{"compound": "hcp-Ru STGB (11-22)[1-100] with Pd solute", "system": "one impurity atom per 0.95 nm²", "method": "RPBE", "remark": "the same calculation in r2SCAN missed its lab check", "lowest segregation energy, referenced to a substitutional site in bulk Ru (negative values favour segregation) [eV]": -0.24}